Calculated properties

We ran HSE06 (relaxed in HSE06) on an interstitial O2 molecule in amorphous In-Zn oxide (In:Zn = 1:1) (remark: a learned potential made the glass; not checked against measurements, and a related check on crystals missed) and found that its (0/-2) transition level SD over void-adjacent sites is 0.19 eV and its (0/-1) transition level SD over void-adjacent sites is 0.29 eV.